V6O5F2 (R-3m) by r2SCAN+U+rVV10 -> magnetic moment 0.00 μB per atom
CaO6Br (P2_1/m, No. 11) by r2SCAN -> magnetic moment 0.00 μB per atom